| formula | space group | case | method | remark | result |
|---|---|---|---|---|---|
| CH(ads) layer on MoSi$_{2}$(110) (tetragonal phase, Mo/Si-term.) | - | lateral cell area: 1.25 nm² | rev-vdW-DF2 | - | φ (coverage 6.4 nm⁻²) 4.21 eV; average net Bader charge on each adsorbate at 6.4 nm^-2 -1.55 e; φ (coverage 8.0 nm⁻²) 4.07 eV; average net Bader charge on each adsorbate at 8.0 nm^-2 -1.54 e |
| ($\bar{1}$11) face of bare monoclinic HfO$_{2}$ | - | ordered monolayer of the thiol C18H38S (R-SH → RS* + H*, R = octadecyl, H* on a surface anion), Γ = 2.29 molecules nm⁻², 1/cell | BEEF-vdW on rev-vdW-DF2 geometries | not checked against measurements | per-molecule reaction energy ΔE$_{r}$ (from the uncoated surface and gaseous reactant, ΔE$_{r}$ < 0 favorable) -2.28 eV |
| wurtzite-type GaN with indium substituted on 33.3% of the cation sites | - | (0001) film, ε$_{xx}$ = ε$_{yy}$ = +2%, single SQS cell (Ga$_{32}$In$_{16}$N$_{48}$) | LDA | not checked against measurements | longitudinal acoustic velocity along c (open circuit) 6.91 km s⁻¹ |
| threefold-coordinated Ge atom with one dangling bond and three Ge neighbours, near the interface between GeO$_{2}$ and Ge(001) | - | 1.5 Å into the Ge from interface 2, total charge 0, reaction: Ge-H → bare Ge + H on a nearby anion | r²SCAN + harmonic transition-state theory | one path at one site in one model; only H's modes are counted; no tunnelling; not checked against measurements | H/D KIE for the forward step at 125 °C 2.2; H/D KIE for the forward step at 400 °C 1.8 |
| near-surface N diffusion into the Al-terminated RuAl(100) slab | - | N overlayer of areal density 5.6 nm⁻² (4 atoms per cell), most weakly held atom penetrating from its optimal site on the surface to its optimal site no more than 2.15 Å beneath it, remainder left adsorbed | rev-vdW-DF2 | not checked against measurements; the saddle leads to a state with another adatom moved | rate prefactor ν at 300 °C 6.6e+12 s⁻¹ |
| OH-terminated α-cristobalite SiO$_{2}$(101) bearing 4.9 single Si–OH groups per square nanometer | - | C atom (in a molecule with no bond to the surface; bonded to H and 2 C; one of 5 alike) of intact adsorbed benzaldehyde, at a coverage of 0.61/nm² | HSE06 ΔSCF on r²SCAN+rVV10 geometries | not checked against measurements | core-level C 1s binding-energy shift (relative to C bonded to H and 2 C in gaseous benzaldehyde, 1.38 and 1.40 Å from its heavy neighbours) -0.07 eV |
| dissociative ionization of gaseous MnCl(CO)$_{2}$ to MnCl(CO)⁺ + CO + 2e⁻ by electron impact | - | - | r²SCAN-D4//ωB97X-D3(BJ) | not checked against measurements | thermodynamic threshold energy at 0 K 8.34 eV |
| Pt | Fm-3m | Cd on Pt's site at the intrinsic stacking fault on (111) | PBEsol on r²SCAN geometries | not checked against measurements | segregation energy at the site closest to the fault plane (negative = bound) -0.111 eV |
| Ir(111) at a terrace loading of 5.9 Cl/nm² | - | etch step *IrCl3 + *Cl → IrCl4(g) (the Ir is an adatom, and takes Cl from the terrace), A = 1.02 nm² per surface cell | r²SCAN+rVV10 | - | transition-state Bader charge of the reacting Ir atom 0.71 e; transition-state Bader charge of the reacting Cl atom -0.36 e |
| C14 Laves phase Na$_{2}$Ba | - | DFT-r2SCAN optimised crystal structure | GGA-PBEsol | a lower, magnetic state may exist | average Fermi velocity 3.33 ×10⁵ m/s |
| bare W(110) | - | C atom (bonded to 3 H and C; one of 2 alike) of intact adsorbed 3-hexyne, coverage 0.88 per nm² | PBEsol ΔSCF on r²SCAN+rVV10 geometries | not checked against measurements | core-level C 1s binding-energy shift (relative to C bonded to 3 H and C in gaseous hexyne, after adding the adsorbate-free surface's work function) -0.92 eV |
| gas-phase dissociative electron attachment e⁻ + HfCpBr3 → HfBr3 + Cp⁻ | - | - | r²SCAN-D4//ωB97X-D3(BJ) | not checked against measurements | thermodynamic threshold energy at 0 K 2.64 eV |